Simulation summary

Within LC-ωPBE+SOC, TlAsTe2 (R3m) (remark: without LO-TO splitting) is found to have a top optical phonon of 208 cm-1.